Computed values

At the r²SCAN on HSE06 geometries level, a H–Si defect pair (H_i–Si_N) in β-Si3N4 [P63/m] (charge +1, spin 1/2, on the N site with 3 Si at a mean 1.74 Å, about Cs symmetry, nucleus: N with 3 Si at 1.68 to 1.73 Å, 3.12 Å from the atom with the most spin) (remark: this charge is never the stable one) shows a quadrupole coupling eQVzz/h of ¹⁴N of -1.99 MHz and a net spin on the atom (in its Voronoi cell) of 0.047 electrons.